According to HSE06 hybrid DFT, a (110) slab of Zr$_{4}$In$_{2}$N (space group I4$_{1}$/amd, no. 141) (7.8 Å thick) has a work function of 3.5 eV.

According to DFT (PBEsol), a (001) slab of TiPdSi (space group Pnma, no. 62) (11.0 Å thick) has a work function of 4.0 eV.

At the r2SCAN meta-GGA level, a (001) film of AlSn4 (about 13 Å thick, with In for the outermost Sn) shows a work function of 3.9 eV.

According to DFT (PBEsol), Sb-site Sn (site 1 of 4) in a sheet of ordered Sb$_{2}$Se$_{1.5}$Te$_{1.5}$ (with 12.5% tin) (remark: doubtful) has a work function of 5.0 eV.

According to WC, the (001) surface of Mg5Rh6Cu (space group Immm) (19.4 Å film) has a work function of 4.0 eV.

According to r²SCAN+rVV10, the (101) surface of Ta4Nb5Rh (space group P4/mmm) (9.6 Å film) has a work function of 3.7 eV.

At the DFT (PBEsol) level, In-site Ge in a sheet of InS (substitution level 1/18) (remark: doubtful) shows a work function of 4.5 eV.

According to DFT (PBEsol), the (11-20) surface of RhCo3Ni2 (space group P3m1) (5.1 Å film) has a work function of 4.6 eV.

According to r2SCAN meta-GGA, a (110) slab of Rh$_{2}$NiAl$_{3}$ (space group P4/mmm, no. 123) (4.2 Å thick) has a work function of 4.8 eV.

According to HSE06 hybrid DFT, the (001) surface of ScFe4P2 (space group P42/mnm) (5.3 Å film) (remark: doubtful) has a work function of 4.2 eV.

At the HSE06 hybrid DFT level, a (100) slab of BaIr$_{2}$In$_{5}$ (space group Immm, no. 71) (10.9 Å thick) shows a work function of 3.8 eV.

According to HISS, a (100) slab of Hf$_{2}$NiSi$_{2}$ (space group P4/mbm, no. 127) (9.2 Å thick) has a work function of 3.6 eV.

According to r²SCAN+SOC, the (100) surface of SrRh2As2 (space group I4/mmm) (6.0 Å film) has a work function of 4.1 eV.

According to DFT (PBEsol), a (010) slab of Ba$_{2}$SrSn$_{2}$Sb$_{4}$ (space group C2/m, no. 12) (10.7 Å thick) has a work function of 3.3 eV.

At the r2SCAN meta-GGA level, the (100) surface of VW3N4 (space group Imm2) (7.1 Å film) shows a work function of 4.6 eV.

According to HSE06 hybrid DFT, a (11$\bar{2}$0) slab of HfPo (space group P6$_{3}$/mmc, no. 194) (5.6 Å thick) has a work function of 3.6 eV.